Simulation summary

r2SCAN+D3(BJ)+SOC gives a neutral Mo-on-W antisite (next to 4 Mo and 4 W) in TaW2Mo in F-43m (32-atom cell, from the pure elements) an energy of formation of 0.09 eV.
DFT-HSE06 gives germanium on the oxygen site (site 3 of 5) in y-yttrium pyrosilicate (1 in 28) a calculated max. energy gap near E_F of 1.884 eV and a calculated occupied-unoccupied gap of 1.683 eV.